Computed values

rhombohedral BrClGd (R3m); r2SCAN+rVV10 fit to orders; width of the magnon spectrum from mapping the energies of magnetic orders onto a spin model: 75 meV; Curie-Weiss temperature from energy mapping: 734 K; Curie temperature TC in the mean-field approximation (energy-mapping method): 734 K; spin-wave stiffness constant from a fit to the energies of magnetic configurations: 30 meV Å²
orthorhombic CrITe (Pmmn); r2SCAN+rVV10 fit to orders; width of the magnon spectrum from mapping the energies of magnetic orders onto a spin model: 98 meV; Curie-Weiss temperature from energy mapping: 410 K; T_ord^MFA (total-energy mapping): 410 K
rhombohedral Ac2MnNiO6 (R-3); r2SCAN+U fit to orders; width of the magnon spectrum from mapping the energies of magnetic orders onto a spin model: 238 meV; Curie-Weiss temperature from energy mapping: 461 K; Curie temperature TC in the mean-field approximation (energy-mapping method): 496 K; spin-wave stiffness constant from a fit to the energies of magnetic configurations: 191 meV Å²
triclinic F5Mn2 (P-1); r2SCAN+U fit to orders; width of the magnon spectrum from mapping the energies of magnetic orders onto a spin model: 68 meV; Curie-Weiss temperature from energy mapping: 242 K; spin-wave speed c from a spin model fitted to the energies of magnetic orderings: 4.2 km/s; mean-field T_N from exchange constants fitted to magnetic orderings: 293 K [expt.: F5Mn2 (phase not stated): Curie-Weiss temperature = -45 K (magnetic susceptibility)]